DFT results

* nitrogen interstitial at the Σ75 asymmetric grain boundary (3 -4 0)/(2 -11 10) in face-centered cubic copper, misorientation angle 52.2°, site no. 30 of 90 in order of increasing energy from a machine-learning potential, 1.04 solutes per nm²: r2SCAN (remark: not checked against measurements) segregation energy relative to the most stable bulk Cu site (negative = bound) -0.53 eV